DFT results

- Hf$_{3}$WAl$_{8}$ (No. 160): r2SCAN meta-GGA g(E$_{F}$) 0.38 per eV per atom
- Yb$_{4}$MgPd (No. 216): r2SCAN meta-GGA average Bader charge of Yb 0.80 e, average Bader charge of Mg -0.94 e, average Bader charge of Pd -2.24 e
- CoIn (P6/mmm): r2SCAN meta-GGA Co 3d orbital occupancy per atom 7.8, Co 3d-band center vs. E$_{F}$ (occupied states) -2.59 eV, In 5s orbital occupancy per atom 1.2, In 5s-band center vs. E$_{F}$ (occupied states) -5.89 eV, In 5p orbital occupancy per atom 2.2, In 5p-band center vs. E$_{F}$ (occupied states) -3.39 eV
- cubic perovskite strontium metasilicate: r2SCAN meta-GGA energy separation ΔE to the next valence band 0.00 eV
- RbNa$_{2}$BN$_{2}$ (No. 139): r2SCAN meta-GGA energy separation ΔE to the next valence band 0.00 eV
- Ce$_{2}$RhSi$_{3}$ (No. 191): r2SCAN meta-GGA net magnetization 0.29 μB/atom
- Ta$_{10}$Ge$_{6}$B (No. 162): r2SCAN meta-GGA calculated energy gap including spin-orbit interaction 0.00 eV
- MnRh2Pt3 (C2/c): r2SCAN meta-GGA Mn 3d orbital occupancy per atom 5.5, Mn 3d-band center vs. E$_{F}$ (occupied states) -2.95 eV, Rh 4d orbital occupancy per atom 8.2, Rh 4d-band center vs. E$_{F}$ (occupied states) -2.72 eV, Pt 5d orbital occupancy per atom 8.9, Pt 5d-band center vs. E$_{F}$ (occupied states) -3.64 eV
- Y$_{2}$Ag$_{5}$Zn$_{12}$ (No. 166): r2SCAN meta-GGA plasma energy ħω_p 4.51 eV, √⟨v_F²⟩ 6.25 ×10⁵ m/s, resistivity–mean free path product (ρλ) 16.3 ×10⁻¹⁶ Ω m², plasma frequency along the direction where it is lowest 4.32 eV, ħω_p (max) 4.88 eV, figure of merit ρλ along the optimal transport axis 14.2 ×10⁻¹⁶ Ω m²
- wolframite-type manganese molybdate: r2SCAN+U shifted to the HSE06 gap zero-frequency electronic refractive index 2.48, ε$_{∞}$ 6.17, index of refraction n for 589 nm light 2.72, long-wavelength birefringence 0.273, birefringence Δn at 589 nm 0.372, direct optical absorption onset E$_{onset}$ at 1 μm⁻¹ 2.69 eV [observed: MnMoO4 (C2/m): refractive index 2.11 (mean index, strongly birefringent)]
- Sr$_{2}$Zn(BO$_{3}$)$_{2}$ (No. 12): r2SCAN meta-GGA formation energy from the elements -2.77 eV atom⁻¹
- Ca$_{4}$YbO(BO$_{3}$)$_{3}$ (No. 8): r2SCAN meta-GGA closest B–O contact distance 1.37 Å, closest Yb–O contact distance 2.19 Å, closest Ca–O contact distance 2.30 Å
- AgGa$_{8}$Al$_{6}$ (No. 147): r2SCAN meta-GGA average Bader charge of Ag -1.37 e, average Bader charge of Ga -0.64 e, average Bader charge of Al 1.08 e
- La3ZnO (Imma): r2SCAN+rVV10 O 2p orbital occupancy per atom 4.7, O 2p-band center vs. E$_{F}$ (occupied states) -5.48 eV
- CrMoO$_{4}$ (No. 109): r2SCAN+U valence band edge splitting ΔE$_{v}$ between spin channels 1.20 eV, opposite-spin CBM relative to the overall CBM 0.85 eV
- Hg2As3Cl (C2/c): r2SCAN+rVV10 shifted to the HSE06 gap refractive index for 589 nm light polarised at an angle of 41° to the a-axis 3.98, RI at 589 nm (along b) 4.10, index of refraction at 589 nm for light polarized 31° from the c-axis 4.82